{"formula": "In19P15Te6", "sg": "P31m", "xc": "r2SCAN+rVV10", "density ρ [g/cm^3]": 5.10, "cohesive energy [eV/atom]": 3.29, "DOS at the Fermi level [per eV per atom]": 0.083}
{"formula": "NiTaWO6", "sg": "P4_2nm", "case": "point defect v_{O}[0], O-rich limit", "xc": "r²SCAN", "formation energy E_f [eV]": 5.6}
{"formula": "Sr2Ru2O7", "sg": "Fd-3m", "case": "(110) face", "xc": "r²SCAN", "surface energy per unit area [J/m2]": 1.1}
{"formula": "CuInMo2O8", "sg": "P-1", "xc": "DD-r2SCANH with spin-orbit coupling", "difference between the lowest direct and fundamental band gaps (E_dir − E_g) in DD-r2SCANH [eV]": 0.15}
{"formula": "Ti8N8Te", "sg": "Cmmm", "case": "NM calculation", "xc": "r²SCAN", "calculated band gap [eV]": 0.0}
{"formula": "Tl2ZrTeO6", "sg": "R3", "xc": "r²SCAN", "K_0 [GPa]": 32}
{"formula": "PmTa26C27", "sg": "P-3m1", "xc": "r²SCAN", "remark": "4f levels left out", "calculated band gap [eV]": 0.0}
{"formula": "BiAl2S4", "sg": "P4/nnc", "xc": "r²SCAN", "net magnetization [Bohr magnetons per atom]": 0.0}